Calculated properties

MgO, Zn substitutional on Mg, uncharged by r²SCAN -> Zn–O interatomic distance (6 closest O neighbours) 2.13 angstrom, longitudinal force constant ΦL(Zn–O) for the 6 O atoms nearest to Zn 1.7 eV/Å²